First-principles data

compound, theory, remark, "log10(k∞,max/s⁻¹) at 200 °C", "log10(k∞,max/s⁻¹) at 300 °C", "log10(k∞,max/s⁻¹) at 400 °C"
gas-phase reaction MoCl5(AsH3) → MoCl5 + AsH3, a collision-limit estimate on PBE0-D3(BJ), not checked against measurements, 11.1, 12.1, 12.7